Calculated properties

1. cubic BN (F-43m) with Si on 1.56% of the N sites (1.3×10²¹ cm⁻³), periodic array of neutral dopants, at the undoped r2SCAN lattice, site symmetry 3m, no spin-orbit coupling: DFT-r2SCAN (remark: not checked against measurements; another form is close in energy, and other methods may prefer it) fraction of the conduction band edge state on silicon 2.1 %, exchange splitting of the conduction band minimum (minority minus majority spin) 0.022 eV
2. B1 lead sulfide, B_Pb defect: DFT-HSE06 (remark: this method missed its lab check) highest stable charge state 1 e, minimum stable charge state 0.00 e
3. intermetallic RuTi (space group Pm-3m, cubic), C_i migration, at the highest saddle for diffusion in three dimensions, C next to 2 Ti and 2 Ru: DFT-r2SCAN shortest carbon-titanium distance 1.94 Å, shortest carbon-ruthenium distance 1.99 Å, d(C–nearest ideal Ti site) 1.62 Å, carbon hopping distance 1.53 Å
4. amorphous gallium zinc oxide with an atomic Ga:Zn ratio of 5:1, O atom (bonded to 3 Ga; 2.62 Å from the defect) at an O vacancy with one H 2.0 Å away (charge -1; as H on metal; the missing O was bonded to 3 Ga; the metals nearest to the vacant site are Ga at 1.2 Å, Ga at 1.5 Å, Ga at 2.9 Å, Ga at 3.3 Å and Ga at 3.5 Å): DFT-r2SCAN (remark: not checked against measurements; a learned potential made the glass; metals trap two of the electrons; includes a lasting rearrangement of the glass; without the cell's charged background, about 0.2 eV higher per unit of positive charge; with the core hole its sign may differ) initial-state O 1s core-level shift (CLS) from the mean O binding energy in the defect-free film 0.00 eV, initial-state O 1s core-level shift (CLS) from the same atom's binding energy in the pristine structure 0.21 eV
5. rock-salt magnesium oxide, Ga_Mg–Ga_Mg center, charge -1, spin 1/2, about C2h symmetry, nucleus: Mg with 6 O at 2.01 to 2.12 Å, 4.45 Å from the atom with the most spin, mean of 2 alike: DD-PBE0 on HSE06 geometries (remark: this charge is never the stable one) ²⁵Mg nuclear quadrupole coupling constant -5.45 MHz, Voronoi atomic spin population ρ 0.004 electrons
6. monoclinic hafnium oxide (space group P21/c, monoclinic), C_O–Zr_Hf center, charge +1, spin 1/2, on the O site with 3 Hf at a mean 2.08 Å, about C1 symmetry, nucleus: Hf with 6 O at 2.07 to 2.25 Å and 1 C at 2.21 Å, 2.21 Å from the atom with the most spin: DD-PBE0 on HSE06 geometries (remark: the isotropic part lacks core polarization) A_iso(¹⁷⁷Hf) -12.8 MHz, ¹⁷⁷Hf anisotropic hyperfine parameter b (A∥ = a + 2b) 1.67 MHz
7. Si diffusion along the coincidence interface of Mo(001) with TiN(001), matched at 8:9 surface cells, rotated by 45°, TiN strained by -0.7% and -0.7%: RPBE (remark: the same calculation in r2SCAN missed its lab check; an idealized interface) excess energy of Si on a substitutional site over the most favorable Si configuration there 0.00 eV, energy of the Si–vacancy complex on Mo sites above the most stable Si configuration there 0.66 eV, energy of interstitial or interstitialcy Si above the most favourable Si configuration there 1.54 eV
8. monoclinic zirconia (space group P21/c, monoclinic), Hf_Zr–Nb_Zr center, charge +1: DFT-r2SCAN (remark: such values missed their lab check) initial-state O 1s core-level binding energy shift relative to the pristine crystal for an atom 2.9 Å from the defect center (higher value of 2 inequivalent site types at that distance) 0.48 eV, O 1s XPS binding energy shift from the pristine host (initial-state approximation, one atom 3.2 Å away from the defect center) 0.10 eV, O 1s XPS binding energy shift from the pristine host (initial-state approximation, one atom 3.8 Å away from the defect center) 0.82 eV, initial-state O 1s core-level binding-energy shift relative to the perfect crystal, averaged over 2 atoms 3.9 Å from the defect center 0.10 eV, O 1s XPS binding energy shift from the pristine host (initial-state approximation, one atom 4.0 Å away from the defect center) 0.34 eV, O 1s XPS binding energy shift from the pristine host (initial-state approximation, one atom 4.2 Å away from the defect center) 0.25 eV
9. 4H-SiC (space group P6₃mc) in which Mn replaces 2.78% of the Si atoms (1.3×10²¹ cm⁻³), periodic array of neutral dopants, site beside 4 C (quasi-cubic), at the undoped r2SCAN lattice, site symmetry 3m, no spin-orbit coupling: DFT-r2SCAN (remark: not checked against measurements; another form is close in energy, and other methods may prefer it) mean energy of the minority-spin Mn d level in the conduction band above the valence band edge 2.80 eV, lower edge of the minority-spin Mn d resonance in the conduction band relative to the valence band maximum 2.41 eV, E_top of the minority-spin Mn d conduction-band level − E_VBM 3.15 eV, filling of the minority-spin CB level with Mn d character 0.0 %, on-site Mn contribution to the minority-channel Mn d state in the conduction band 73 %
10. a-InGaZnO (In:Ga:Zn = 1:3:6), O atom (neighbours Ga at 1.86 Å (which has 4 O), Zn at 1.99 Å (4 O), Zn at 2.02 Å (3 O), Zn at 2.03 Å (5 O); 2.54 Å from the defect) at an O vacancy holding one H (charge +1; as H on metal; the missing O was bonded to 1 In, 1 Ga and 2 Zn; nearest metals Zn at 1.9 Å, Zn at 2.0 Å, Ga at 2.4 Å, In at 2.4 Å and Zn at 2.9 Å): DFT-r2SCAN (remark: not checked against measurements; a learned potential made the glass; without the cell's charged background, about 0.2 eV higher per unit of positive charge; with the core hole its sign may differ) initial-state O 1s core-level shift (CLS) from the mean O binding energy in the defect-free film 0.71 eV, initial-state O 1s core-level shift (CLS) from the same atom's binding energy in the pristine structure 0.82 eV
11. amorphous indium zinc oxide with an atomic In:Zn ratio of 1:2, O atom (bonded to 4 Zn; 2.78 Å from the defect) at interstitial H (charge -1; as H on metal; nearest metals Zn at 1.9 Å, In at 1.9 Å, Zn at 1.9 Å, Zn at 3.2 Å and Zn at 3.2 Å): LAK on r²SCAN geometries (remark: such values missed their lab check; a learned potential made the glass; usually not the lowest form at this charge; includes a lasting rearrangement of the glass) nuclear quadrupole coupling constant C_Q of ¹⁷O 2.40 MHz
12. Y on Ta's site in amorphous Ta50C25N25, mean over sites: PBEsol on r²SCAN geometries (remark: not checked against measurements; a learned potential made the glass; only 1 site gave a value; sites were chosen for an easy hop of the host's atom) vacancy binding energy, Eb, with a neighbouring Ta vacancy (positive if attractive) 0.44 eV, vacancy exchange barrier with a neighboring Ta vacancy 1.05 eV, activation energy of the vacancy hop relative to that of Ta itself (difference in barriers minus vacancy binding) -1.18 eV